Computed values

Au₈Ag₃ (C2/m) / r2SCAN meta-GGA / enthalpy of formation: -0.06 eV atom⁻¹